Computed values

compound	space group	functional	calculated electronic band gap [eV]
ordered Zr0.25Ti0.75Si2	Pmm2	DFT (PBEsol)	0.0